Simulation summary

## Sc6TeO12 in R-3
HSE06 results
lattice thermal conductivity along a at 300 K by the Boltzmann equation in HSE06: 7.07 W/(m K)
lattice thermal conductivity along b at 300 K by the Boltzmann equation in HSE06: 7.07 W/(m K)
lattice thermal conductivity along c at 300 K by the Boltzmann equation in HSE06: 9.61 W/(m K)
free path beyond which half of the heat is carried at 300 K by the Boltzmann equation in HSE06: 57.3 nm
mean lattice thermal conductivity with one isotope of each element at 300 K by the Boltzmann equation in HSE06: 7.93 W/(m K)
share of the heat-carrying phonons' scattering that is by four-phonon collisions at 300 K by the Boltzmann equation in HSE06: 13.3 %

## cadmium gallium sulfide in I-4
HSE06+D3 results
formation energy: -0.83 eV/atom